cubic perovskite strontium metasilicate, (211) surface plane, a half-occupied layer of O termination above SrSiO, from the bulk band edges
functional: r²SCAN
ionization potential: 6.29 eV

Ca3Mo2O7 [Cc, #9], (110) surface plane, O (out of CaO) termination above Ca (out of CaO) and MoO2, from the bulk band edges
functional: r²SCAN+U
ionization potential: 3.96 eV